Calculated properties

r2SCAN gives an H atom (of a hydroxyl; nearest O at 0.978 and 1.67 Å; its O has Ga at 1.78 Å (which has 4 O)) at interstitial H (charge -1; as a hydroxyl; nearest metals Ga at 2.4 Å, Ga at 2.7 Å, Ga at 2.8 Å, Ga at 2.9 Å and Ga at 3.1 Å) in amorphous Ga2O3 (a-Ga2O3) (remark: such values missed their lab check, which had only other elements; a learned potential made the glass; metals trap two of the electrons, and in HSE06 such forms are almost never as stable as charge +1) a ²H quadrupolar coupling constant (C_Q) of 0.243 MHz and an EFG tensor asymmetry of 0.06. HSE06 on r2SCAN geometries predicts that an H atom (of a hydroxyl; nearest O at 0.969 and 2.30 Å; its O has Ga at 2.05 Å (which has 5 O), In at 2.15 Å (3 O)) at interstitial H (charge -1; as a hydroxyl; nearest metals Ga at 2.4 Å, In at 2.5 Å, Ga at 3.0 Å, In at 3.3 Å and Ga at 3.3 Å) in amorphous InGaZnO_x (In/Ga/Zn molar ratio 1/2/1) (remark: such values missed their lab check, which had only other elements; a learned potential made the glass; metals trap two of the electrons, and in HSE06 such forms are almost never as stable as charge +1; includes a lasting rearrangement of the glass) has a ²H quadrupolar coupling constant (C_Q) of 0.294 MHz and an EFG tensor asymmetry of 0.05. HSE06 on r2SCAN geometries predicts that an H atom (neighbours Zn at 1.61 Å (which has 3 O), Ga at 1.90 Å (5 O); nearest O at 2.55 and 2.55 Å) at an O vacancy holding one H (charge -1; as H on metal; the missing O was bonded to 1 In, 1 Ga and 1 Zn; nearest metals In at 1.6 Å, Ga at 1.7 Å, Zn at 2.5 Å, Zn at 2.7 Å and Ga at 3.7 Å) in amorphous InGaZnO4 (remark: such values missed their lab check, which had only other elements; a learned potential made the glass; metals trap two of the electrons, and in HSE06 such forms are almost never as stable as charge +1) has a ²H quadrupolar coupling constant (C_Q) of 0.063 MHz and an EFG tensor asymmetry of 0.33. LAK on r2SCAN geometries gives an H atom (of a hydroxyl; nearest O at 0.982 and 1.76 Å; its O has Zn at 1.92 Å (which has 4 O), Zn at 2.05 Å (3 O)) at interstitial H (charge -1; as a hydroxyl; nearest metals Zn at 2.5 Å, Zn at 2.5 Å, Zn at 2.6 Å, Zn at 2.8 Å and Zn at 3.0 Å) in amorphous InGaZnO_x (In/Ga/Zn molar ratio 1/3/6) (remark: such values missed their lab check, which had only other elements; a learned potential made the glass; it may ionize in a larger cell; metals trap two of the electrons, and in HSE06 such forms are almost never as stable as charge +1) a ²H quadrupolar coupling constant (C_Q) of 0.236 MHz and an EFG tensor asymmetry of 0.07. LAK on r2SCAN geometries predicts that an H atom (neighbours In at 1.73 Å (which has 4 O), Zn at 1.88 Å (3 O); nearest O at 2.44 and 2.50 Å) at an O vacancy holding two H (charge 0; as two H on metals; the missing O was bonded to 1 In and 3 Zn; nearest metals Zn at 1.8 Å, In at 2.1 Å, Zn at 2.1 Å, Zn at 2.6 Å and Zn at 3.5 Å) in amorphous InGaZnO_x (In/Ga/Zn molar ratio 1/1/2) (remark: such values missed their lab check, which had only other elements; a learned potential made the glass) has a ²H quadrupolar coupling constant (C_Q) of 0.063 MHz and an EFG tensor asymmetry of 0.34. LAK on r2SCAN geometries predicts that an H atom (neighbours Zn at 1.60 Å (which has 3 O), Zn at 1.69 Å (3 O); nearest O at 2.65 and 2.76 Å) at an O vacancy holding one H (charge -1; as H on metal; the missing O was bonded to 1 In and 3 Zn; nearest metals In at 1.9 Å, Zn at 1.9 Å, Zn at 2.3 Å, Zn at 2.4 Å and Zn at 3.6 Å) in amorphous ternary oxide containing indium and zinc in a mole ratio of 1 to 2 (remark: such values missed their lab check, which had only other elements; a learned potential made the glass; it may ionize in a larger cell; metals trap two of the electrons, and in HSE06 such forms are almost never as stable as charge +1) has a ²H quadrupolar coupling constant (C_Q) of 0.059 MHz and an EFG tensor asymmetry of 0.78. HSE06 on r2SCAN geometries gives an H atom (of a hydroxyl; nearest O at 0.976 and 1.97 Å; its O has Ga at 1.90 Å (which has 4 O), In at 2.21 Å (6 O)) at interstitial H (charge +1; as a hydroxyl; nearest metals Ga at 2.4 Å, Ga at 2.7 Å, In at 2.8 Å, Ga at 3.1 Å and Ga at 3.4 Å) in amorphous InGaZnO_x (In/Ga/Zn molar ratio 3/2/1) (remark: such values missed their lab check, which had only other elements; a learned potential made the glass) a ²H quadrupolar coupling constant (C_Q) of 0.263 MHz and an EFG tensor asymmetry of 0.10. r2SCAN gives an H atom (neighbours In at 1.86 Å (which has 5 O), In at 1.96 Å (4 O); nearest O at 2.52 and 2.77 Å) at an O vacancy holding one H (charge +1; as H on metal; the missing O was bonded to 3 In and 1 Zn; nearest metals In at 2.0 Å, In at 2.2 Å, Zn at 2.2 Å, In at 2.7 Å and In at 3.5 Å) in amorphous InGaZnO_x (In/Ga/Zn molar ratio 5/1/3) (remark: such values missed their lab check, which had only other elements; a learned potential made the glass) a ²H quadrupolar coupling constant (C_Q) of 0.065 MHz and an EFG tensor asymmetry of 0.10.